Calculated properties

NbNi5 intermetallic in F-43m, under 6 GPa by r2SCAN meta-GGA (remark: without LO-TO splitting) → highest zone-center phonon frequency 474 cm-1
Cd3InGa2Sb3S3 in Cm by r2SCAN+D3(BJ) → computed band gap 0.31 eV
SnSiGe2 in Pm, +1% strain applied along the [010] axis by PET-OMAD-S (machine-learned potential) → lowest optical phonon at the zone centre (negative if imaginary) 34.89 cm⁻¹
yttrium copper phosphide (YCuP) in P-62m by r2SCAN meta-GGA → density of states within about 0.2 eV of the Fermi level 0.792 states/eV per atom